Simulation summary

Crystal & Symmetry & System & Functional & Remark & Result \\
\hline
nonpolar orthorhombic Pbcn polymorph of Hf$_{0.5}$Zr$_{0.5}$O$_2$ at an Sn cation fraction of 12.5% & - & zero pressure, one Hf$_{14}$Zr$_{14}$Sn$_4$O$_{64}$ SQS & DFT (r2SCAN) & not checked against measurements & E − E_Pca2_1 0.8 meV per formula unit \\
amorphous HfOF2 & - & reaction Hf* + 4 F* + 3 HCl(g) → Hf vacancy + HfFCl3(g) + 3 HF(g) at a top Hf atom (originally bonded to 6 F), 1.39 nm² cell & r²SCAN+rVV10 & this method missed its lab check on which materials etch; one site of one small amorphous model & ΔE$_{overall}$ per atom removed 3.51 eV \\
wurtzite Al$_{0.75}$Sc$_{0.25}$N with 4.17% Mg and 4.17% Hf on the cation sublattice & - & zero pressure, one Al$_{32}$Sc$_{12}$Hf$_2$Mg$_2$N$_{48}$ SQS & r²SCAN+rVV10 & not checked against measurements & a-axis length 3.254 Å; c-axis lattice parameter 5.005 Å \\
gaseous Se(SiH3)Cl & - & name: chloro(silyl)selenium & ωB97X-D3(BJ) & - & Se–Si distance 2.274 Å; Se–Cl distance 2.168 Å; angle between the Se–Cl and Se–Si bonds 93 ° \\
gaseous AsH2(CF3) & - & name: (trifluoromethyl)arsine & B2GP-PLYP-D3(BJ)//ωB97X-D3(BJ) & not checked against measurements; the ion is at best metastable & adiabatic electron affinity (AEA) -0.29 eV; anion vertical electron detachment energy (VEDE) 1.27 eV \\
the gas-phase dissociative ionization e⁻ + MgF → Mg⁺ + F + 2 e⁻ & - & - & PBE0-D3(BJ)//ωB97X-D3(BJ) & not checked against measurements & thermodynamic energy threshold E$_{thr}$ at 0 K 11.98 eV \\
gas-phase reaction Ti(NMe2)3(O2CH) → TiH(NMe2)3 + CO2 & - & - & transition-state theory on CCSD(T)//PBE0-D3(BJ) & not checked against measurements & log10 of the first-order rate coefficient at the high-pressure limit, in s⁻¹, at 200 °C -6.9; log10 of the first-order rate coefficient at the high-pressure limit, in s⁻¹, at 300 °C -3.4; log10 of the first-order rate coefficient at the high-pressure limit, in s⁻¹, at 400 °C -0.8 \\
O-atom loss on electron ionization of gaseous TaOBr (products: TaBr⁺ + O + 2 e⁻) & - & - & B2GP-PLYP-D3(BJ)//ωB97X-D3(BJ) & not checked against measurements; a ground state's spin is unsure & thermodynamic energy threshold E$_{thr}$ at 0 K 15.48 eV \\
freestanding (001)-oriented tetragonal ZrO$_2$ (P42/nmc) thin film with a thickness of 6 cation layers & - & top and bottom surfaces each with 2 NH$_3$ added per 26 Å², Miller indices of the 3.6 × 3.6 × 5.2 Å cell & r²SCAN+rVV10 & not checked against measurements; it may have no barrier to the lower form; only metastable & bulk-referenced out-of-plane strain between cation planes 1 and 2 (labeled from the surface, two-face average) 5.4 %; bulk-referenced out-of-plane strain between cation planes 2 and 3 (labeled from the surface, two-face average) 1.0 %; bulk-referenced out-of-plane strain between cation planes 3 and 4 (labeled from the surface, two-face average) 0.8 % \\
β-Si3N4(0001) with 6.0 NH2 and 6.0 NH per nm² & - & band of the rock of NH2 bonded to Si (one mode per cell) at the reacting site before the step N-MoCl4* + NH3 → N-MoCl3(NH2)* + HCl (earlier: MoCl5 binds at N-H and loses Cl as HCl; one surface proton had also moved), 1.5 nm² cell & r²SCAN+rVV10 & not checked against measurements; less sure, as it couples to atoms that were held & out-of-plane IR intensity per cell 1.0 km/mol \\
(11$\bar{2}$2)[1$\bar{1}$00] symmetric tilt grain boundary of hcp Hf & - & - & r²SCAN + Landauer transport & this method missed its lab check & AR 3.44 fΩ m²; mean electron reflection probability 64.5 %; Landauer conductance divided by cross-sectional area 0.1874 ×10¹⁵ S/m² \\
MoSi$_2$ & I4/mmm & isolated [110] nanowire with a diameter of 0.95 nm, made, modeled as a periodic Mo$_8$Si$_{16}$ cell of 24 atoms & RPBE on rescaled r²SCAN geometries & not checked against measurements; partly reconstructed from the ideal cut & E − E$_{bulk}$ per atom at 0 K 0.746 eV/atom; effective surface energy γ$_{eff}$ at 0 K (excess energy per nominal area) 2.09 J m⁻² \\
non-crystalline TiO$_2$ with 4.1 surface OH groups per square nanometer & - & reaction C3H9Si* + H2 → C3H10Si + H* at a full inhibitor layer of (dimethylamino)trimethylsilane (bound by SiMe3(NMe2) + H* → SiC3H9* + C2H7N; 3.4 per nm²), at a gas pressure of 10 Pa, in a 1.46 nm² simulation cell & transition-state theory on optB88-vdW//r²SCAN+rVV10 & r2SCAN+rVV10 missed its lab check on layers' densities and losses; one patch of a glass that a learned potential made; with estimated vibrations & base-10 logarithm of the unimolecular rate constant from the adsorbed state in s⁻¹ at 250 °C -10.8 \\
monolayer MoS2 & - & etch step ClF3(g) → ClF2 (near the surface, with no covalent bond to it) + F (on 1 S), where the ClF2 is held as an anion (ClF3 breaking its Cl-F bond), 1.40 nm² cell & RPBE//r²SCAN+rVV10 & not checked against measurements & adsorption energy of the reactant in the initial state, negative when bound 0.07 eV; energy change from the separated reactants to the product 0.18 eV \\
dissociative electron capture by gaseous CoF(NH$_2$) to form the CoF⁻ anion and neutral NH$_2$ & - & - & B2GP-PLYP-D3(BJ)//ωB97X-D3(BJ) & not checked against measurements & thermodynamic energy threshold E$_{thr}$ at 0 K 2.10 eV \\
gaseous SiO2 & - & name: silicon dioxide & CCSD(T)//ωB97X-D3(BJ) & - & vertical ionization energy 12.80 eV; adiabatic ionization potential 12.64 eV \\